Simulation summary

When the reaction [C3H9O3Si]* + MoCl5 → Cl* + [C3H9O3Si]MoCl4* at a full inhibitor layer of trimethoxy(propyl)silane (bound by Si(nPr)(OMe)3 → SiC6H15O3* + ½ H2; 1.4 per nm²), less one molecule per cell, on clean Co(0001) (1.47 nm² cell, gas at 10 Pa) is calculated with transition-state theory on optB88-vdW//r2SCAN+rVV10 (remark: not checked against measurements; a higher saddle may lie on the way; an upper limit; its electronic state is in doubt; other bonds change too; with estimated vibrations), the log10 of the net turnover frequency in s⁻¹ at 250 °C, neglecting competing reactions is 4.1, the log10 of the net turnover frequency in s⁻¹ at 400 °C, neglecting competing reactions is 4.1 and the log10 of the net turnover frequency in s⁻¹ at 550 °C, neglecting competing reactions is 4.0.
When the reaction C3H7O* → C3H7* + O* at a full inhibitor layer of isopropanol (bound by iPrOH → C3H7O* + ½ H2; 3.4 per nm²) on clean Cu(111) (1.48 nm² cell) is calculated with transition-state theory on rev-vdW-DF2//r2SCAN+rVV10 (remark: r2SCAN+rVV10 missed its lab check on layers' densities and losses; the product can fall back, so it assumes a further step that takes 1 s; the products may lie far above their lowest places; with estimated vibrations), the log10 of the net turnover frequency in s⁻¹ at 150 °C, neglecting competing reactions is -14.7, the log10 of the net turnover frequency in s⁻¹ at 250 °C, neglecting competing reactions is -11.8, the log10 of the net turnover frequency in s⁻¹ at 350 °C, neglecting competing reactions is -9.9 and the log10 of the net turnover frequency in s⁻¹ at 450 °C, neglecting competing reactions is -8.5.